1T-tantalum disulphide, point defect Ti(Ta), 1 of 9 replaced by rVV10 => density of states within about 0.4 eV of the Fermi level 0.491 states/eV per atom
Hf6O (space group P-31m), neutral H interstitial, 28-atom cell by GGA-PBEsol => density of states within about 0.4 eV of the Fermi level 0.633 states/eV per atom
Mo2WC3 (space group P-62m, #189), point defect B(i) (q = 0), 36-atom supercell by r²SCAN => density of states within about 0.4 eV of the Fermi level 0.150 states/eV per atom
Ba3In3Ga2 (space group P63/mmc) by GGA-PBEsol => density of states within about 0.4 eV of the Fermi level 0.541 states/eV per atom
HfIrAl2 (space group Cmcm) by HSE => density of states within about 0.4 eV of the Fermi level 0.338 states/eV per atom
AlAg2 (space group Cm, #8), point defect V(Ag) (q = 0) (site 3 of 4), 36-atom supercell by HSE => density of states within about 0.4 eV of the Fermi level 0.245 states/eV per atom
BiPd14Zr (space group P4/mmm, #123), point defect N(i) (q = 0), 32-atom supercell by LDA => density of states within about 0.4 eV of the Fermi level 0.955 states/eV per atom
h-ditungsten trinitride by mBEEF => density of states within about 0.4 eV of the Fermi level 0.370 states/eV per atom
delta3-molybdenum mononitride, point defect Li(Mo) (site 1 of 2), 1 of 16 replaced by optB88-vdW => density of states within about 0.4 eV of the Fermi level 0.418 states/eV per atom
Cu3AsS4 (space group P-43m), Mo substituting for Cu, 1 in 12 by GGA-PBEsol => density of states within about 0.4 eV of the Fermi level 0.356 states/eV per atom
Al2GaZnMg (space group I4mm, #107) by LDA => density of states within about 0.4 eV of the Fermi level 0.237 states/eV per atom
TaCa5N4F2 (space group Amm2, #38), point defect V(Ca) (q = 0) (5-fold site), 36-atom supercell by GGA-PBEsol (remark: doubtful: a missing or small moment may come from starting with too little spin, or none) => density of states within about 0.4 eV of the Fermi level 0.089 states/eV per atom